Computed values

formula, case, method, remark, result
the reaction C2H2* + O* → CHC* + OH* on Rh(100), -, harmonic transition-state theory on optB88-vdW//rev-vdW-DF2, the same calculation in rev-vdW-DF2 missed its lab check on barriers, "log10 of the forward rate constant in s⁻¹ (200 °C, per site at unit coverages) 0.0; log10 of the forward rate constant in s⁻¹ (300 °C, per site at unit coverages) 2.2; log10 of the forward rate constant in s⁻¹ (400 °C, per site at unit coverages) 3.8; log10 of the backward rate constant in s⁻¹ (300 °C, per site at unit coverages) 3.0"
tetragonal perovskite BaO3Ti, Ru_{Ba}, r2SCAN with HSE06 band edges, the perfect host is probably unstable at 0 K; a further charge may be stable, highest stable charge 4 e
"dried amorphous SiO2, with strained, exposed Si and 1.4 free OH per nm²", "reaction O-H* + Si2Cl6 → O-Si(SiCl3)Cl2* + HCl (first ligand exchange; SiCl3 = trichlorosilyl), 1.45 nm² cell", RPBE//r2SCAN+rVV10, not checked against measurements; one patch of a glass that a learned potential made, "reaction energy (from the separated reactants to the separated products) 0.22 eV; reaction energy (from the separated reactants to the adsorbed products, before desorption) 0.95 eV"
amorphous GaZnO_x (Ga/Zn = 1/1), "O atom (bonded to 2 Ga and 2 Zn; to 2 Ga and 1 Zn without the defect; 3.81 Å from the defect) at an O vacancy (charge +2; the missing O was bonded to 1 Ga and 3 Zn; nearest metals Ga at 2.2 Å, Zn at 2.7 Å, Zn at 2.8 Å, Zn at 2.8 Å and Zn at 3.1 Å)", r2SCAN, "not checked against measurements; a learned potential made the glass; includes a lasting rearrangement of the glass; without the cell's charged background, about 0.2 eV higher per unit of positive charge; with the core hole its sign may differ", initial-state O 1s binding-energy shift (relative to its element's mean in the defect-free film) 0.10 eV; initial-state O 1s binding-energy shift (relative to the same atom without the defect) 0.57 eV
N(CH3)2 transfer from adsorbed CpAl(N(CH3)2)2 to the Al/Rh-terminated RhAl(110) surface to leave adsorbed CpAl(N(CH3)2), -, harmonic transition-state theory on r2SCAN+rVV10//rev-vdW-DF2, "the same calculation in rev-vdW-DF2 missed its lab check on barriers; an adsorbate's ring lies on the surface, and has nearly left its metal", log10 of the forward rate constant in s⁻¹ (200 °C) 3.2; log10 of the forward rate constant in s⁻¹ (300 °C) 5.3; log10 of the forward rate constant in s⁻¹ (400 °C) 6.7
gaseous SiEtCl2, name: dichloro(ethyl)silicon, binary-encounter-Bethe (BEB) theory on G0W0 levels//ωB97X-D3(BJ), not checked against measurements, electron energy at the peak of the ionization cross section 68 eV
reaction H2* → 2 H* on Ru(0001) precovered with 0.6 cymene per nm², "1.59 nm² cell, cymene: p-cymene", optB88-vdW//rev-vdW-DF2, the same calculation in rev-vdW-DF2 missed its lab check on clean surfaces' barriers; any barrier to entering the layer is left out, energy of the transition state relative to the gas-phase reactant -0.38 eV
Al(acac)Cl adsorbed on Al-terminated NiAl(100), acac: acetylacetonate, rev-vdW-DF2, -, shortest bond from adsorbate C to surface Al 2.07 Å; shortest bond from adsorbate O to surface Al 1.83 Å; longest Al-C bond length within the adsorbate 2.45 Å; longest C-C bond length within the adsorbate 1.52 Å; Al-O bond length within the adsorbate 1.82 Å; C-O bond length within the adsorbate 1.62 Å